When V_O + 2 H near the a-SiO2/a-InGaZnO4 interface (5.6 Å into the amorphous SiO2 from interface 2) is calculated with hybrid DFT (HSE06) (remark: one site in one model; the passivant doesn't stay bonded at the defect; includes a wider rearrangement of the stack; an unsure charge correction; its depth differs with its charge; not checked against measurements), the dissociation energy into 2 separate interstitial H atoms 4.1 Å into amorphous SiO2 (positive if bound), Fermi level at the valence band maximum of amorphous InGaZnO4 is 1.69 eV and the binding energy (positive if bound) relative to 2 separate atoms of interstitial H 4.1 Å into the amorphous SiO2, Fermi level at the CBM of amorphous InGaZnO4 is 1.06 eV.